Formula & System & Method & Remark & Result \\
\hline
cation-codoped polar orthorhombic HfO2 containing Y (3.12% of cation sites) and P (3.12% of cation sites) & stress-free, one quasi-random Hf30YPO64 cell, single domain, axis 1 the long one and 3 along the polarization as counted from fluorite & r2SCAN+rVV10 & not checked against measurements & piezoelectric stress constant e33 -1.22 C m⁻²; piezoelectric stress constant e31 -1.66 C m⁻²; piezoelectric stress constant e32 -1.44 C m⁻²; piezoelectric stress constant e15 -0.20 C m⁻²; piezoelectric stress constant e24 0.63 C m⁻² \\
polar orthorhombic (Pca21) Hf0.5Zr0.5O2 with Ho on 12.5% of the cation sites and compensating vacancies on 3.12% of the O sites & stress-free, one quasi-random Hf14Zr14Ho4O62 cell, single domain, axis 1 the long one and 3 along the polarization as counted from fluorite & r2SCAN+rVV10 & not checked against measurements; functionals disagree widely & piezoelectric stress constant e33 -0.74 C m⁻² \\